Calculated properties

formula  case  method  remark  ionisation energy [eV]
BiSb3Te6  2D sheet  revPBE  -  4.9
GaAsP2  2D sheet, -0.75% uniaxial strain along the shortest lattice vector  DFT (r2SCAN)  doubtful  5.7
Hf2Se3S  2D sheet, uniaxial strain of +1.6% parallel to the shortest primitive vector, no Poisson relaxation  DFT (PBEsol)  -  5.6
W2S3Se  sheet, +3% uniaxial strain along a shortest lattice vector, other dimensions held  DFT (r2SCAN)  doubtful  5.5
HfZrSe4  2D sheet, biaxially strained in plane by +2%  rSCAN  -  6.0
GaS  2D sheet  HSE06@PBE  -  6.8
WMoTe4  2D sheet  DFT (LDA)  -  5.0
GeSe  2D sheet  HSE06@PBE  -  4.8
LuNaAsCl  2D sheet  DFT (PBEsol)  doubtful  5.0
SnPtSe4  sheet, +2% biaxial strain in its plane  HSE06@PBE  -  6.1
GeBrI  2D sheet, biaxially strained in plane by +1%  DFT (PBE)  doubtful  6.3
PbSe  2D sheet, constrained to the SnSe lattice  WC  -  4.3
Ta2NiO5  2D sheet  DFT (r2SCAN)  -  6.0
MnPS3  2D sheet, constrained to the MnPSe3 lattice  DFT (LDA)  -  5.4
Al6Se5S  2D sheet  DFT (r2SCAN)  -  6.1
CrOBr  2D sheet, biaxially strained in plane by -3%  DFT (PBEsol)  -  4.8
SnO  2D sheet, +3% uniaxial strain along the shortest lattice vector  DFT (PBEsol)  -  5.5
BiSbSe3  2D sheet, biaxially strained in plane by -1%  DFT (PBEsol)  -  5.5
GaTe  2D sheet, biaxially strained in plane by +2%  HSE06@PBE  -  5.6
ZrHfP2Cl2  sheet  MS2  doubtful  6.9
CrPCl  2D sheet, uniaxial strain of +3% in the sheet plane, transverse to the shortest primitive vector  WC  doubtful  6.1
TaReS2Se2  sheet  DFT (r2SCAN)  -  5.6
MoSeTe  sheet  DFT (r2SCAN)  doubtful  4.9
Hf2TiSe6  sheet, +2% uniaxial strain in its plane, at right angles to a shortest lattice vector, other dimensions held  DFT (PBE)  -  5.2